Simulation summary

* Mo_Zn-doped Zn2SnO4 (P4122) at 6.25% site fraction, 1.5×10²¹ Mo/cm³, periodic supercell, dopant charge state q = 0, site next to 6 O, undoped r2SCAN cell parameters, SOC not included: LAK on r2SCAN geometries (remark: not checked against measurements) band velocity at the Fermi surface normalized to the undoped band's (corrected for the dopant array's band folding) 0.96, spectral weight of the unfolded band at the Fermi surface 97 %, relative Mo weight in the band's Fermi-surface states 2.0 %, contribution of the replaced host atom to the band at the Fermi surface before doping 1.1 %
* α-cristobalite SiO2(101) at a hydroxyl coverage of 4.9 nm⁻² (one OH per silanol Si), reaction O-Sn(OMe)3* + NH3 → O-Sn(NH2)(OMe)2* + MeOH (co-reactant's ligand exchange; following O-H* + Sn(OMe)4 → O-Sn(OMe)3* + MeOH; the grafted Sn is bonded to one O and one OH of the surface), lateral cell size 1.63 nm²: HSE06-D3(BJ)//r2SCAN+rVV10 with a ωB97M-V cluster correction (remark: not checked against measurements) initial-state adsorption energy ΔE_ads (negative if energetically favourable) -1.11 eV, ΔE from infinitely separated reactants to infinitely separated products 0.44 eV, net energy change for adsorption plus surface reaction, starting from separated reactants and excluding product desorption -0.45 eV, desorption energy E_des of the gaseous product 0.89 eV
* a single Zr adatom on monolayer 1T-SnS2: transition-state theory on PBEsol (remark: the same calculation in r2SCAN+rVV10 missed its lab check on barriers; the prefactor is assumed, and may be tenfold off) jump rate per path along the easiest diffusion direction at 25 °C 0.41 s⁻¹, jump rate per path along the easiest diffusion direction at 100 °C 230 s⁻¹, jump rate per path along the easiest diffusion direction at 250 °C 330000 s⁻¹, jump rate per path along the easiest diffusion direction at 400 °C 2e+07 s⁻¹
* α-Al2O3 (R-3c), C on O's site next to C on O's site, in its lowest form at each charge: HSE06 (remark: the supercell may bias an open shell's anisotropy; not checked against measurements) shift of the defect formation energy on -1.5% hydrostatic volume change, q = +1, Fermi level pinned at the valence band maximum 240 meV, shift of the defect formation energy on +1.5% hydrostatic volume change, q = +1, Fermi level pinned at the valence band maximum -242 meV, strain-induced shift in formation energy under -2% in-plane biaxial strain on (001), q = +1, E_F = E_VBM 576 meV, formation enthalpy change of the defect in charge state +1 with uniaxial loading along [100] to -1% strain, preferred orientation, Fermi energy at the valence-band edge 91 meV, formation enthalpy change of the defect in charge state +1 with uniaxial loading along [100] to +1% strain, preferred orientation, Fermi energy at the valence-band edge -76 meV
* orthorhombic-phase (100) Hf0.5Zr0.5O2 on top of a-SiO2, Si atom (bonded to 4 O at 1.59 to 1.82 Å; 2.9 Å from the defect's centre; 6.1 Å into the amorphous SiO2 from the other interface) at an O vacancy (charge +2; 4.6 Å into the amorphous SiO2 from the interface) in a stack: r2SCAN ΔSCF on HSE06 geometries (remark: atoms' shifts narrowly missed their lab check; one small model of the interface; the alloy is an ordered stand-in; atoms move off their sites; the frozen core made Si's shifts 12% too large in test molecules; not converged with the cell's size) Si 2p binding energy shift relative to the average inside the defect-free amorphous SiO2 1.48 eV
* Pt (Fm-3m), I migration by the interstitial mechanism, on the way I takes a site of Pt and pushes that atom out: PBEsol on rescaled r2SCAN geometries (remark: not checked against measurements; run without spin, though r2SCAN would give the crystal moments; the small cell strains the interstitial, raising its energy; the small cell strains the saddle, raising its energy) migration energy for three-dimensional diffusion excluding zero-point energy 0.62 eV, 3D diffusion barrier with r2SCAN zero-point correction 0.61 eV
* a-InGaZnO (In:Ga:Zn = 1:2:1), O atom (bonded to 1 In and 2 Ga; to 1 In and 3 Ga without the defect; 3.30 Å from the defect) at interstitial H (charge -1; as a hydroxyl; nearest metals In at 2.7 Å, In at 2.9 Å, Ga at 3.1 Å, Ga at 3.2 Å and In at 3.2 Å): r2SCAN (remark: not checked against measurements; a learned potential made the glass; metals trap two of the electrons, and in HSE06 such forms are almost never as stable as charge +1; includes a lasting rearrangement of the glass; without the cell's charged background, about 0.2 eV higher per unit of positive charge; with the core hole its sign may differ) O 1s binding energy shift in the initial-state approximation, relative to the O mean in the pristine film -0.42 eV, initial-state ΔBE(O 1s) vs. the same atom without the defect -0.19 eV
* Si0.5Ge0.5(100)-(2×1):H surface (one H per dimer atom), reaction Si-H* + SiH2(NEt2)2 → Si-SiH2(NEt2)* + HNEt2 (ligand exchange on a hydrogen-ended surface), lateral cell area of 1.22 nm²: HSE06-D3(BJ)//r2SCAN+rVV10 (remark: not checked against measurements; one random arrangement of the alloy; the by-product is still bonded) E_rxn with the gaseous product still adsorbed, relative to the separated reactants -0.28 eV, E_des of the gaseous product 0.09 eV
* a-InGaZnO (In:Ga:Zn = 1:4:1), Ga atom (bonded to 4 O; 2.48 Å from the defect) at an O vacancy holding one H (charge +1; as H on metal; the missing O was bonded to 3 Ga; nearest metals Ga at 1.8 Å, Ga at 2.0 Å, Ga at 2.5 Å, Ga at 3.4 Å and In at 3.6 Å): HSE06 on r2SCAN geometries (remark: such values missed their lab check; a learned potential made the glass) ⁷¹Ga QCC (C_Q) 23.6 MHz
* an extra S atom in amorphous TiSi, in one cell, at the most stable site, with nearby atoms Ti 2.36, Ti 2.39, Ti 2.41, Ti 2.43, Ti 2.50 Å away: r2SCAN (remark: a most stable site has a host atom moved to another place, and a lower one may have been missed; a learned potential made the glass) lowest of the three local vibrational mode (LVM) frequencies of S in the frozen host 241 cm-1, second-highest of the three vibrational frequencies of S in the frozen host 310 cm-1, highest of the three S vibrational frequencies with host atoms fixed 365 cm-1
* the reaction CH2CHCC* → CHCHCC* + H* on Si/Ti-terminated Ti5Si3(0001): harmonic transition-state theory on optB88-vdW//rev-vdW-DF2 (remark: the same calculation in rev-vdW-DF2 missed its lab check on barriers; the program warned about an electronic state) lg(k_fwd/s⁻¹) at 200 °C 2.0, lg(k_fwd/s⁻¹) at 300 °C 3.9, lg(k_fwd/s⁻¹) at 400 °C 5.2, lg(k_rev/s⁻¹) at 300 °C, site-normalised, unit coverages -3.0
* amorphous In-Ga-O with In:Ga = 2:1, O atom (bonded to 2 In and 2 Ga; 3.41 Å from the defect) at an O vacancy holding one H (charge -1; as H on metal; the missing O was bonded to 2 In and 1 Ga; nearest metals Ga at 1.9 Å, In at 2.1 Å, In at 2.3 Å, In at 3.2 Å and Ga at 3.3 Å): r2SCAN (remark: not checked against measurements; a learned potential made the glass; metals trap two of the electrons, and in HSE06 such forms are almost never as stable as charge +1; without the cell's charged background, about 0.2 eV higher per unit of positive charge; with the core hole its sign may differ) O 1s binding energy shift in the initial-state approximation, relative to the O mean in the pristine film 0.24 eV, initial-state ΔBE(O 1s) vs. the same atom without the defect 0.19 eV